Computed values

Formula & Symmetry & Functional & Remark & Net moment [μB/atom] \\
\hline
calcium lutetium telluride (CaLuTe2) & R-3m, No. 166 & r2SCAN+rVV10 & - & 0.0 \\
Cs4PdGa5 intermetallic & I4mm, No. 107 & r2SCAN & - & 0.0 \\
Sr3Hg6Cd5Te2 & R-3m & r2SCAN+rVV10 & - & 0.0 \\
BiSF & P4/nmm, No. 129 & r2SCAN+rVV10 & - & 0.0 \\
Zr6IrIn2 intermetallic & P-62m, No. 189 & r2SCAN & the magnetic order is undecided & 0.1 \\
cubic GaSb & - & r2SCAN+rVV10 & - & 0.0 \\
cerium rhodium silicide (CeRh6Si4) & P-6m2, No. 187 & PBE & - & 0.0 \\
Li4BaCd intermetallic & P-3m1, No. 164 & r2SCAN+rVV10 & - & 0.0 \\
NbVAs & Pnma & r2SCAN & - & 0.0 \\
Hf2ZrSb & I-4 & r2SCAN & - & 0.0 \\
ordered Hg0.5Zn0.5I2 & P21/m, No. 11 & vdW-DF-cx & - & 0.0 \\
Cs2NaSbCl6 & R3m, No. 160 & r2SCAN+rVV10 & - & 0.0 \\
Y2SiO4(CO3) & P-1, No. 2 & r2SCAN & - & 0.0 \\
Ni3GeSb & P-6m2, No. 187 & r2SCAN & - & 0.0 \\
rhenium ruthenium boride (Re2RuB) & C2/m, No. 12 & r2SCAN & - & 0.0 \\
CaNiGeN & P4/nmm, No. 129 & r2SCAN & - & 0.0 \\
Y2NbRu3 intermetallic & Cmmm, No. 65 & PBEsol & - & 0.0 \\
palladium thallium arsenide (Pd5TlAs) & P4/mmm, No. 123 & r2SCAN & - & 0.0 \\
potassium barium phosphide (K4BaP2) & R3m, No. 160 & r2SCAN+rVV10 & - & 0.0 \\
BaHSBr & P63mc, No. 186 & r2SCAN+rVV10 & - & 0.0 \\
LiSbSe2 & R-3m, No. 166 & r2SCAN & - & 0.0 \\
ZrSiS4 & C2/m, No. 12 & vdW-DF-cx & - & 0.0 \\
Na2ZnNCl & P4/mmm & r2SCAN+rVV10 & - & 0.0 \\
lithium palladium silicide (Li3PdSi) & R3m, No. 160 & PBEsol & - & 0.0 \\